Simulation summary

crystal; case; theory; remark; result
amorphous SiO2 surface with OH at an areal density of 4.1 nm⁻²; "surface O atom (bonded to H and Si, and to Nb of the adsorbate; donating an H bond to O; 0.1 Å below the adsorbate-free surface's top heavy atom) beside intact adsorbed NbCl5, at a coverage of 0.69/nm²"; r2SCAN+rVV10; "one small patch, and a learned potential made the glass; the surface is metastable, as it has a lower form"; "d_O-H 1.01 Å; d_O-Si 1.64 Å; surface–adsorbate O–Nb bond length 2.28 Å; r(H···O) as hydrogen-bond donor 1.53 Å"
amorphous Al2O3 surface with OH at an areal density of 7.2 nm⁻²; "surface O atom (bonded to H and 2 Al, and to Zr of the adsorbate; donating an H bond to O; 1.3 Å below the adsorbate-free surface's top heavy atom) beside intact adsorbed ZrCl4, at a coverage of 0.90/nm²"; r2SCAN+rVV10; "one small patch, and a learned potential made the glass; the surface is metastable, as it has a lower form; a bond of the surface opens"; "d_O-H 1.00 Å; smallest bonded O–Al distance 1.87 Å; O-Al bond length (max) 1.92 Å; surface–adsorbate O–Zr bond length 2.37 Å; r(H···O) as hydrogen-bond donor 1.74 Å"
amorphous HfO2 surface with OH at an areal density of 6.7 nm⁻²; "surface O atom (bonded to H and Hf, and to Ga of the adsorbate; donating an H bond to O; 1.3 Å below the adsorbate-free surface's top heavy atom) beside intact adsorbed GaMe3, at a coverage of 0.84/nm²"; r2SCAN+rVV10; one small patch, and a learned potential made the glass; "d_O-H 0.98 Å; d_O-Hf 2.05 Å; surface–adsorbate O–Ga bond length 2.05 Å; r(H···O) as hydrogen-bond donor 1.83 Å"
amorphous InGaZnO4 surface with OH at an areal density of 6.9 nm⁻²; "surface O atom (bonded to H and Ga, and to Si of the adsorbate; 1.4 Å below the adsorbate-free surface's top heavy atom) beside intact adsorbed SiH3(NMe2), at a coverage of 0.86/nm²"; r2SCAN+rVV10; "one small patch, and a learned potential made the glass; the surface is metastable, as it has a lower form; partly dissociated, with a bond stretched by over 18%"; "d_O-H 0.97 Å; d_O-Ga 2.11 Å; surface–adsorbate O–Si bond length 1.72 Å"